Calculated properties

crystal & symmetry & case & functional & result \\
\hline
orthorhombic ordered Rb$_{0.5}$Na$_{0.5}$H & Amm2 & - & LDA & volume 18.4 Å³ per atom \\
SnIn4S7 & P-3m1 & on the lattice of SnIn4Se7 & r2SCAN+rVV10 & lowest optical phonon at the zone centre (negative if imaginary) -122.7 cm⁻¹ \\
monoclinic C$_2$H$_3$HgClN & P2$_1$/m & - & HSE06+D3(BJ) & density of states within about 0.4 eV of the Fermi level 0.074 states/eV per atom \\
wurtzite ZnS & - & biaxially strained by +2% in the (10$\bar{1}$0) plane, cell otherwise fixed & vdW-DF2 & energy relative to the unstrained cell 6.848 meV/atom; mean in-plane stress, positive in tension 2.562 GPa \\
rhombohedral H$_3$SBr & R3m & uniaxial strain ∥ [1$\bar{1}$00]: +3% & r2SCAN+D4 & volume 15.1 Å³ per atom \\
orthorhombic Ga$_2$InAg & Pmm2 & in the AgInSn$_2$ lattice & r2SCAN & mean distance to the nearest neighbour 2.967 Å; mean distance from the Ga site to its first shell of neighbours 3.292 Å \\
hexagonal TaLiSe$_2$ & P$\bar{6}$m2 & - & optB88-vdW & volume 19.1 Å³ per atom \\
tetragonal Al$_2$Pt$_2$VTa & P$\bar{4}$m2 & - & vdW-DF3-opt2 & elastic constant C44 82.02 GPa; Poisson's ratio (Hill average) 0.320; longitudinal speed of sound in a polycrystal 4.971 km/s; transverse speed of sound in a polycrystal 2.556 km/s; elastic Debye temperature 327.9 K \\